F as an interstitial at the interface of NiSi(001) on Si(001), 0.56×10¹⁴ per cm² by r²SCAN (remark: another sort of site lies lower; a nearly equal site gives another shift; the contact is strongly strained; an idealized interface; this method failed its lab check) => interface segregation energy E_seg with respect to bulk Si -1.94 eV, energy of segregation to the interface from within NiSi -3.45 eV
Al_Si substitutional defect at the Si(111)-SiO2 interface, graded-interface model, 1.95×10¹⁴ per cm² by HSE (remark: a nearly equal site gives another shift; a lone dopant may differ; an idealized interface; this method failed its lab check) => interface segregation energy E_seg with respect to bulk Si -1.01 eV, dopant-induced potential step at the SiO2/Si interface (positive when SiO2 bands rise relative to Si) 0.44 eV
NiSi(010)/Si(001) junction with Ru replacing Ni at the interface, 1.69×10¹⁴ per cm² by r²SCAN (remark: an idealized interface; this method failed its lab check) => energy of segregation to the interface from within NiSi -0.35 eV, ΔφBn, doped minus clean interface 0.08 eV
B substituting for Si at the NiSi(212)/Si(001) interface, 1.69×10¹⁴ per cm² by HSE (remark: the contact is strongly strained; an idealized interface; the same calculation in r2SCAN failed its lab check) => interface segregation energy E_seg with respect to bulk Si -0.66 eV, energy of segregation to the interface from within NiSi -1.11 eV, partition energy ΔE_part (NiSi − Si) 0.45 eV
O in place of As at the interface of Al0.25Ga0.75As on GaAs(001), 1.56×10¹⁴ per cm² by r²SCAN => energy of segregation to the interface from within GaAs -0.53 eV, energy of segregation to the interface from within Al0.25Ga0.75As -0.01 eV, partitioning energy (bulk Al0.25Ga0.75As minus bulk GaAs) -0.52 eV
In substituting for Si at the MoSi2(001)/Si(110) interface, 0.8×10¹⁴ per cm² by r²SCAN (remark: the contact is strongly strained; the reference site may not be converged; an idealized interface; this method failed its lab check) => interface segregation energy E_seg with respect to bulk Si -1.50 eV, energy of segregation to the interface from within MoSi2 -2.02 eV
Sn incorporated on Ge or Si sites at the boundary between the Ge layer and the underlying Si(110), 0.8×10¹⁴ per cm² by r²SCAN => interface segregation energy E_seg with respect to bulk Si 0.00 eV, interface segregation energy E_seg with respect to bulk Ge -0.02 eV, band offset shift (Ge − Si) 0.00 eV
Hf in place of Ni at the interface of NiSi0.5Ge0.5(10-1) on Si0.5Ge0.5(111), 0.94×10¹⁴ per cm² by r²SCAN (remark: another sort of site lies lower; an idealized interface; this method failed its lab check) => energy of segregation to the interface from within NiSi0.5Ge0.5 -1.82 eV, ΔφBn, doped minus clean interface 0.09 eV
Se_Ge or Se_Si substitutional defect at the NiSi0.5Ge0.5(10-1)/Si0.5Ge0.5(111) interface, 0.94×10¹⁴ per cm² by r²SCAN (remark: an idealized interface; this method failed its lab check) => energy of segregation to the interface from within Si0.5Ge0.5 -2.59 eV, energy of segregation to the interface from within NiSi0.5Ge0.5 -1.72 eV, ΔφBn, doped minus clean interface -0.05 eV
interstitial Cu at the interface between SiO2 and Si(001), modelled as abrupt, 1.69×10¹⁴ per cm² by HSE (remark: a nearly equal site gives another shift; an idealized interface; this method failed its lab check) => interface segregation energy E_seg with respect to bulk Si 0.13 eV
Li_i at the Ge/Si(110) heterointerface, 1.59×10¹⁴ per cm² by r²SCAN => interface segregation energy E_seg with respect to bulk Si -0.06 eV, interface segregation energy E_seg with respect to bulk Ge 0.01 eV, partition energy ΔE_part (in Ge relative to in Si) -0.07 eV
Ge substituting for Si at the C54-TiSi2(311)/Si(111) interface, 1.3×10¹⁴ per cm² by r²SCAN (remark: the contact is strongly strained; an idealized interface; this method failed its lab check) => interface segregation energy E_seg with respect to bulk Si -0.07 eV, impurity segregation energy at the interface with respect to bulk TiSi2 (C54) -0.25 eV, dopant partitioning energy, C54-TiSi2 relative to Si 0.18 eV
C in place of Ge or Si at the interface of Ge on Si(111), 1.95×10¹⁴ per cm² by r²SCAN => interface segregation energy E_seg with respect to bulk Si -0.03 eV, interface segregation energy E_seg with respect to bulk Ge -0.23 eV, partition energy ΔE_part (in Ge relative to in Si) 0.20 eV
Ge/Si0.25Ge0.75(001) heterojunction with an interfacial Ge or Si atom replaced by As, 1.59×10¹⁴ per cm² by r²SCAN (remark: the alloy is an ordered stand-in) => energy of segregation to the interface from within Si0.25Ge0.75 0.00 eV, interface segregation energy E_seg with respect to bulk Ge -0.05 eV, energy of transfer from bulk Si0.25Ge0.75 to bulk germanium 0.05 eV
Ag(110) contact on GaAs(110) with As replaced by Se at the interface, 2.2×10¹⁴ per cm² by HSE (remark: the reference site may not be converged; a lone dopant may differ; an idealized interface; the same calculation in r2SCAN failed its lab check on Si and Ge) => energy of segregation to the interface from within GaAs -1.26 eV
WSi2(110)/Si(001) junction with Ti replacing W at the interface, 1.12×10¹⁴ per cm² by HSE (remark: another sort of site lies lower; an idealized interface; the same calculation in r2SCAN failed its lab check) => energy of segregation to the interface from within WSi2 -0.25 eV, ΔφBn, doped minus clean interface -0.04 eV
S substituting for Ge at the NiGe(212)/Ge(001) interface, 1.55×10¹⁴ per cm² by r²SCAN (remark: a nearly equal site gives another shift; the contact is strongly strained; the reference site may not be converged; an idealized interface; this method failed its lab check) => interface segregation energy E_seg with respect to bulk Ge -1.73 eV, energy of segregation to the interface from within NiGe -0.43 eV, partition energy ΔE_part (NiGe − Ge) -1.30 eV
C54-TiSi2(311) contact on Si(111) with Ni_Ti at the interface, 0.43×10¹⁴ per cm² by r²SCAN (remark: another sort of site lies lower; the contact is strongly strained; an idealized interface; this method failed its lab check) => impurity segregation energy at the interface with respect to bulk TiSi2 (C54) -1.51 eV
H in an interstitial site at the interface of a TiN(001) film with an In0.5Ga0.5As(001) substrate, 1.44×10¹⁴ per cm² by r²SCAN (remark: the contact is strongly strained; an idealized interface; this method failed its lab check on Si and Ge) => energy of segregation to the interface from within In0.5Ga0.5As -1.65 eV, energy of segregation to the interface from within TiN -2.51 eV, partitioning energy (bulk TiN minus bulk In0.5Ga0.5As) 0.85 eV
Te in place of Ge or Si at the interface of PtSi(110) on Si0.5Ge0.5(111), 0.63×10¹⁴ per cm² by r²SCAN (remark: a nearly equal site gives another shift; the reference site may not be converged; an idealized interface; this method failed its lab check) => energy of segregation to the interface from within Si0.5Ge0.5 -1.84 eV, energy of segregation to the interface from within PtSi -2.72 eV
interstitial Cu at the In0.5Al0.5As/InP(001) interface, 0.72×10¹⁴ per cm² by r²SCAN => energy of segregation to the interface from within InP 0.00 eV, energy of segregation to the interface from within In0.5Al0.5As -0.01 eV
B in place of Si at the interface of NiSi2(111) on Si(111), type A, 1.95×10¹⁴ per cm² by r²SCAN (remark: a lone dopant may differ; an idealized interface; this method failed its lab check) => interface segregation energy E_seg with respect to bulk Si -0.25 eV, energy of segregation to the interface from within NiSi2 -0.69 eV, partition energy ΔE_part (NiSi2 − Si) 0.45 eV
Y substituting for Ti at the C49-TiSi2(010)/Si(001) interface, 1.69×10¹⁴ per cm² by HSE (remark: the contact is strongly strained; a lone dopant may differ; an idealized interface; the same calculation in r2SCAN failed its lab check) => dopant segregation energy, C49-TiSi2 bulk to interface -1.60 eV
P substituting for Si at the C54-TiSi2(311)/Si(111) interface, 0.43×10¹⁴ per cm² by r²SCAN (remark: the contact is strongly strained; the reference site may not be converged; an idealized interface; this method failed its lab check) => interface segregation energy E_seg with respect to bulk Si -0.88 eV, impurity segregation energy at the interface with respect to bulk TiSi2 (C54) -0.24 eV